Simulation summary

HfSiO4 (I4_1/amd), Al-vacancy pair (Al_Si–V_O), charge 0, spin 1/2, about Cs symmetry, nucleus: O with 1 Si at 1.65 Å and 2 Hf at 2.15 to 2.24 Å, 3.85 Å from the atom with the most spin by DD-PBE0 on HSE06 geometries -> isotropic hyperfine interaction with the oxygen-17 nucleus -13.8 MHz, axial component of the ¹⁷O hyperfine tensor, (A∥ − A_iso)/2 -2.19 MHz, spin-up minus spin-down electron count in the atom's Voronoi cell 0.053 electrons
HfO2 (Pca2_1), Mg-vacancy pair (Mg_Hf–V_O), charge +1, spin 1/2, on the O site with 3 Hf at a mean 2.10 Å, about C1 symmetry, nucleus: O with 4 Hf at 2.14 to 2.21 Å, 2.69 Å from the atom with the most spin by r²SCAN on HSE06 geometries (remark: this charge is never the stable one; the electron may be partly the host's own; in a test radical the isotropic part was over 25% off the all-electron value) -> isotropic hyperfine interaction with the oxygen-17 nucleus -4.35 MHz, axial component of the ¹⁷O hyperfine tensor, (A∥ − A_iso)/2 -4.95 MHz
ordered Hf0.5Zr0.5O2 (Pc), Y-H pair (Y_Hf–H_i), polar orthorhombic phase, Hf and Zr in alternate (001) planes, charge +1, spin 1/2, about C1 symmetry, nucleus: O with 2 Zr at 2.11 to 2.16 Å, 1 O at 2.34 Å and 1 Y at 2.38 Å, with the most spin by DD-PBE0 on HSE06 geometries -> isotropic hyperfine interaction with the oxygen-17 nucleus -46.3 MHz, axial component of the ¹⁷O hyperfine tensor, (A∥ − A_iso)/2 -91.8 MHz, ¹⁷O quadrupole coupling constant -9.94 MHz, spin-up minus spin-down electron count in the atom's Voronoi cell 0.590 electrons
monoclinic ZrO2 (P21/c), Ga on Zr's site next to interstitial F, charge -1, spin 1/2, about C1 symmetry, nucleus: O with 1 O at 2.07 Å and 3 Zr at 2.22 to 2.27 Å, part of the defect and with the most spin by DD-PBE0 on HSE06 geometries (remark: this charge is never the stable one) -> isotropic hyperfine interaction with the oxygen-17 nucleus -51.0 MHz, axial component of the ¹⁷O hyperfine tensor, (A∥ − A_iso)/2 -98.1 MHz, ¹⁷O quadrupole coupling constant -9.11 MHz, spin-up minus spin-down electron count in the atom's Voronoi cell 0.615 electrons
corundum (Al2O3), Si-Zr pair (Si_Al–Zr_Al), charge -1, spin 1/2, about C1 symmetry, nucleus: O with 4 Al at 1.88 to 1.97 Å, 3.42 Å from the atom with the most spin by hybrid DFT (HSE06) (remark: this charge is never the stable one) -> isotropic hyperfine interaction with the oxygen-17 nucleus -18.2 MHz, axial component of the ¹⁷O hyperfine tensor, (A∥ − A_iso)/2 -1.45 MHz, ¹⁷O quadrupole coupling constant 2.30 MHz, nuclear quadrupole coupling asymmetry η 0.71, spin-up minus spin-down electron count in the atom's Voronoi cell 0.022 electrons, atomic s spin population ρ_s (PAW sphere) 0.002 electrons
quartz (SiO2) (P3_221), Ge-Cu pair (Ge_Si–Cu_i), charge 0, spin 1/2, about C1 symmetry, nucleus: O with 1 Si at 1.60 Å and 1 Ge at 1.81 Å, 3.2 Å from the atom with the most spin by hybrid DFT (HSE06) (remark: this charge is never the stable one) -> isotropic hyperfine interaction with the oxygen-17 nucleus -76.3 MHz, axial component of the ¹⁷O hyperfine tensor, (A∥ − A_iso)/2 -20.2 MHz, ¹⁷O quadrupole coupling constant -4.72 MHz, nuclear quadrupole coupling asymmetry η 0.73, spin-up minus spin-down electron count in the atom's Voronoi cell 0.119 electrons, atomic s spin population ρ_s (PAW sphere) 0.009 electrons
beta-Ga2O3, Cl-Li pair (Cl_O–Li_Ga), charge 0, spin 1/2, on the Ga site with 4 O at a mean 1.84 Å and the O site with 3 Ga at a mean 1.91 Å, about C1 symmetry, nucleus: O with 3 Ga at 1.86 to 2.02 Å, 2.45 Å from the atom with the most spin by hybrid DFT (HSE06) -> isotropic hyperfine interaction with the oxygen-17 nucleus -39.2 MHz, axial component of the ¹⁷O hyperfine tensor, (A∥ − A_iso)/2 -27.5 MHz, ¹⁷O quadrupole coupling constant 2.81 MHz, nuclear quadrupole coupling asymmetry η 0.11, spin-up minus spin-down electron count in the atom's Voronoi cell 0.157 electrons, atomic s spin population ρ_s (PAW sphere) 0.006 electrons
rutile GeO2 (P4_2/mnm), As at the Ge position (As_Ge), charge 0, spin 1/2, about D2h symmetry, nucleus: O with 3 Ge at 1.88 to 1.89 Å, 4.35 Å from the atom with the most spin, mean of 2 alike by PBEsol on HSE06 geometries (remark: this charge is never the stable one) -> isotropic hyperfine interaction with the oxygen-17 nucleus -20.8 MHz, axial component of the ¹⁷O hyperfine tensor, (A∥ − A_iso)/2 -1.98 MHz, ¹⁷O quadrupole coupling constant 7.78 MHz, spin-up minus spin-down electron count in the atom's Voronoi cell 0.013 electrons